1. C$_{3}$H$_{3}$NOS$_{2}$ (No. 14): r²SCAN+rVV10 valence-band hole effective mass at an angle of 19° to the reciprocal axis a* 3.5 m_e, effective hole mass parallel to b 6.3 m_e, effective mass of holes at 19° to the c-axis 9.6 m_e
2. Co$_{6}$Ni$_{8}$Pt (No. 148): r²SCAN first-neighbor distance r(Co–Ni) 2.45 Å, first-neighbor distance r(Ni–Pt) 2.49 Å
3. Ti$_{3}$AlN (No. 12): r²SCAN ε$_{2}$^inter(0.5 eV) 67, ε$_{2}$^inter(0.75 eV) 45, ε$_{2}$^inter(1 eV) 35, ε$_{2}$^inter(1.25 eV) 29, ε$_{2}$^inter(1.5 eV) 26, ε$_{2}$^inter(2 eV) 20
4. C$_{10}$H$_{8}$N$_{4}$O$_{3}$S (No. 4): r²SCAN+rVV10 2p-projected electron count per N site in the occupied bands 3.5, normalized first moment of the occupied N 2p projected density of states about the VBM -5.05 eV, 3p-projected electron count per S site in the occupied bands 1.7, normalized first moment of the occupied S 3p projected density of states about the VBM -6.99 eV
5. RhNb$_{4}$S$_{8}$ (No. 194): r²SCAN mean net atomic charge of Rh from Bader analysis 0.55 e, mean net atomic charge of Nb from Bader analysis 1.58 e, mean net atomic charge of S from Bader analysis -0.86 e
6. Rh$_{5}$Ge$_{2}$As (No. 55): r²SCAN computed energy band gap 0.00 eV
7. K$_{4}$NdAc$_{3}$S$_{8}$ (No. 166): r²SCAN+rVV10 (remark: 4f levels left out) computed energy band gap 2.95 eV
8. CePd₃As₂ (C2/m): r²SCAN magnetization M 0.00 Bohr magnetons per atom
9. La$_{2}$AgMnSe$_{5}$ (No. 63): HSE computed energy band gap 0.00 eV
10. Pd$_{4}$AuZn$_{3}$ (No. 123): r²SCAN resistivity–mean free path product along the worst axis 16.1 ×10⁻¹⁶ Ω m²
11. Sc2Pd4In3 (P-3m1): r²SCAN resistivity–mean free path product along the worst axis 23.6 ×10⁻¹⁶ Ω m²
12. Cu$_{6}$ZnIn (No. 25): r²SCAN bare intraband plasma frequency ħω_p 8.39 eV, minimum Drude plasma frequency over polarization directions 7.86 eV, position of the lowest plasmon resonance 12.14 eV, localised surface plasmon Q factor (−ε$_{1}$/ε$_{2}$) for 633 nm light 3.5, solar absorptance of an opaque sample 19 %, VLT (10 nm film) 48 %
13. Y$_{2}$PdAl$_{6}$Si$_{4}$ (No. 166): r²SCAN mean net atomic charge of Y from Bader analysis 1.66 e, mean net atomic charge of Pd from Bader analysis -3.84 e, mean net atomic charge of Al from Bader analysis 1.80 e, mean net atomic charge of Si from Bader analysis -2.57 e
14. TlLa2ScO6 (P21/c): r²SCAN 4f-projected electron count per La site in the occupied bands 0.2, normalized first moment of the occupied La 4f projected density of states about the VBM -1.42 eV, 3d-projected electron count per Sc site in the occupied bands 1.2, normalized first moment of the occupied Sc 3d projected density of states about the VBM -2.18 eV, 2p-projected electron count per O site in the occupied bands 4.9, normalized first moment of the occupied O 2p projected density of states about the VBM -1.66 eV
15. UCoSn (No. 189): r²SCAN 5s-projected electron count per Sn site in the occupied bands 1.2, normalized first moment of the occupied Sn 5s projected density of states about E$_{F}$ -7.86 eV, 5p-projected electron count per Sn site in the occupied bands 2.6, normalized first moment of the occupied Sn 5p projected density of states about E$_{F}$ -3.03 eV
16. Cu$_{6}$GaSi (No. 25): r²SCAN 3d-projected electron count per Cu site in the occupied bands 9.7, normalized first moment of the occupied Cu 3d projected density of states about E$_{F}$ -3.52 eV, 4s-projected electron count per Ga site in the occupied bands 1.3, normalized first moment of the occupied Ga 4s projected density of states about E$_{F}$ -7.40 eV, 4p-projected electron count per Ga site in the occupied bands 2.9, normalized first moment of the occupied Ga 4p projected density of states about E$_{F}$ -4.05 eV
17. MoGeAs (No. 12): r²SCAN wavelength of the dip in reflectivity 690 nm, minimum reflectance of the dip 45 %
18. CaCuMg14O16 (Pmmm): r²SCAN volume per atom 9.6 Å³/atom
19. BaIn$_{4}$ (No. 139): r²SCAN real relative permittivity (n² − k²) at 633 nm -0.75, imaginary part of the dielectric function at 633 nm 26
20. Cs$_{2}$ScInBr$_{6}$ (No. 148): r²SCAN+rVV10 stiffness coefficient c$_{15}$ 1.9 GPa
21. SnSO4 (P-1): r²SCAN+rVV10 m* of holes at 17° from the normal to (001) 0.70 m_e, effective hole mass 19° away from the [110] direction 1.6 m_e, effective hole mass 24° away from the [1$\bar{1}$0] direction 1.9 m_e
22. C$_{34}$H$_{30}$N$_{4}$O$_{12}$ (No. 2): r²SCAN+rVV10 E$_{hull}$ 186 meV atom⁻¹, cohesive energy E$_{c}$ 5.17 eV atom⁻¹, density 1.53 g cm⁻³
23. Sc$_{2}$SnTe$_{4}$ (No. 12): r²SCAN+rVV10 elastic shear modulus 21.1 GPa, Young's modulus (Y) 53.7 GPa, Poisson's ratio 0.27, density 5.37 g cm⁻³, bulk modulus under hydrostatic loading 39.2 GPa, universal anisotropy 0.11
24. BaDy2O4 (Pnma): r²SCAN conduction-band effective mass along b 0.38 m_e, c-axis electron effective mass 0.87 m_e, a-axis electron effective mass 1.1 m_e